First-principles data

At the MS-PBEl level, tetragonal HfTiAg [#107] shows a ΔE_f of -0.12 eV atom⁻¹.
According to N12, tetragonal Ni5GeS2 [#139] (remark: doubtful: it includes the strain energy of another functional's geometry) has a ΔE_f of -0.45 eV atom⁻¹.